{"formula": "CaTiPt2", "sg": "P4/mmm", "xc": "r²SCAN", "interband ε2 at 0.5 eV": 24, "interband ε2 at 0.75 eV": 47, "interband ε2 at 1 eV": 48, "interband ε2 at 1.25 eV": 23, "interband ε2 at 1.5 eV": 13, "interband ε2 at 2 eV": 18}
{"formula": "Pd6Ge2Sb", "sg": "P-62m", "xc": "r²SCAN", "interband ε2 at 0.5 eV": 59, "interband ε2 at 0.75 eV": 39, "interband ε2 at 1 eV": 43, "interband ε2 at 1.25 eV": 29, "interband ε2 at 1.5 eV": 23, "interband ε2 at 2 eV": 22}
{"formula": "Zr3Rh2In3", "sg": "#189", "xc": "r²SCAN", "interband ε2 at 0.5 eV": 53, "interband ε2 at 0.75 eV": 38, "interband ε2 at 1 eV": 40, "interband ε2 at 1.25 eV": 35, "interband ε2 at 1.5 eV": 31, "interband ε2 at 2 eV": 24}
{"formula": "Sc6BiP2Se3", "sg": "#12", "xc": "r²SCAN", "interband ε2 at 0.5 eV": 16, "interband ε2 at 0.75 eV": 33, "interband ε2 at 1 eV": 12, "interband ε2 at 1.25 eV": 7.7, "interband ε2 at 1.5 eV": 8.3, "interband ε2 at 2 eV": 7.5}
{"formula": "NdNiIn4", "sg": "#63", "xc": "r²SCAN", "interband ε2 at 3 eV": 17, "interband ε2 at 5 eV": 7.2}
{"formula": "BaMg2ZnGe", "sg": "I4mm", "xc": "r²SCAN", "interband ε2 at 3 eV": 11, "interband ε2 at 5 eV": 5.1}
{"formula": "Mg6CuIn", "sg": "#139", "xc": "r²SCAN", "interband ε2 at 0.5 eV": 103, "interband ε2 at 0.75 eV": 86, "interband ε2 at 1 eV": 51, "interband ε2 at 1.25 eV": 27, "interband ε2 at 1.5 eV": 27, "interband ε2 at 2 eV": 13}
{"formula": "Ca2Cu7Zn", "sg": "#115", "xc": "r²SCAN", "interband ε2 at 3 eV": 6.4, "interband ε2 at 5 eV": 3.3}
{"formula": "LaAu4Si2", "sg": "#65", "xc": "r²SCAN", "interband ε2 at 0.5 eV": 44, "interband ε2 at 0.75 eV": 39, "interband ε2 at 1 eV": 28, "interband ε2 at 1.25 eV": 27, "interband ε2 at 1.5 eV": 19, "interband ε2 at 2 eV": 15}
{"formula": "SrLaAu2Ge2", "sg": "#44", "xc": "r²SCAN", "interband ε2 at 3 eV": 7.6, "interband ε2 at 5 eV": 8.9}
{"formula": "TiIrGa", "sg": "#189", "xc": "r²SCAN", "interband ε2 at 0.5 eV": 7.9, "interband ε2 at 0.75 eV": 11, "interband ε2 at 1 eV": 15, "interband ε2 at 1.25 eV": 23, "interband ε2 at 1.5 eV": 24, "interband ε2 at 2 eV": 32}
{"formula": "Ba2Ga5Sn3", "sg": "#115", "xc": "r²SCAN", "interband ε2 at 3 eV": 16, "interband ε2 at 5 eV": 5.6}
{"formula": "Y5SbS5", "sg": "#12", "xc": "r²SCAN+rVV10", "interband ε2 at 3 eV": 3.1, "interband ε2 at 5 eV": 7.1}
{"formula": "TiPt9Al2", "sg": "P4/mmm", "xc": "r²SCAN", "interband ε2 at 3 eV": 21, "interband ε2 at 5 eV": 5.7}
{"formula": "Sn3Te2S", "sg": "#15", "xc": "r²SCAN+rVV10", "interband ε2 at 0.5 eV": 7.7, "interband ε2 at 0.75 eV": 17, "interband ε2 at 1 eV": 26, "interband ε2 at 1.25 eV": 38, "interband ε2 at 1.5 eV": 45, "interband ε2 at 2 eV": 44}
{"formula": "Sc2Ir12Si7", "sg": "P-6", "xc": "r²SCAN", "interband ε2 at 3 eV": 16, "interband ε2 at 5 eV": 9.0}
{"formula": "SrPd2As2", "sg": "P4/nmm", "xc": "r²SCAN", "interband ε2 at 3 eV": 4.0, "interband ε2 at 5 eV": 6.5}
{"formula": "BaYMn2O5", "sg": "#129", "xc": "r²SCAN+U", "interband ε2 at 0.5 eV": 0.00, "interband ε2 at 0.75 eV": 0.48, "interband ε2 at 1 eV": 15, "interband ε2 at 1.25 eV": 3.7, "interband ε2 at 1.5 eV": 1.4, "interband ε2 at 2 eV": 0.60}
{"formula": "VPt5P", "sg": "#123", "xc": "r²SCAN", "interband ε2 at 3 eV": 22, "interband ε2 at 5 eV": 9.2}
{"formula": "La2Pd3ZnAs4", "sg": "#115", "xc": "r²SCAN", "interband ε2 at 0.5 eV": 63, "interband ε2 at 0.75 eV": 37, "interband ε2 at 1 eV": 24, "interband ε2 at 1.25 eV": 15, "interband ε2 at 1.5 eV": 14, "interband ε2 at 2 eV": 15}
{"formula": "Y4GeSeS2", "sg": "P2/m", "xc": "r²SCAN", "interband ε2 at 3 eV": 6.5, "interband ε2 at 5 eV": 5.6}
{"formula": "Pd3CuBe2", "sg": "#123", "xc": "r²SCAN", "interband ε2 at 3 eV": 11, "interband ε2 at 5 eV": 4.9}
{"formula": "CaMgCu2Si2", "sg": "#164", "xc": "r²SCAN", "interband ε2 at 0.5 eV": 40, "interband ε2 at 0.75 eV": 19, "interband ε2 at 1 eV": 13, "interband ε2 at 1.25 eV": 13, "interband ε2 at 1.5 eV": 14, "interband ε2 at 2 eV": 6.4}
{"formula": "NbRu5Si4", "sg": "#123", "xc": "r²SCAN", "interband ε2 at 0.5 eV": 28, "interband ε2 at 0.75 eV": 15, "interband ε2 at 1 eV": 14, "interband ε2 at 1.25 eV": 11, "interband ε2 at 1.5 eV": 10, "interband ε2 at 2 eV": 14}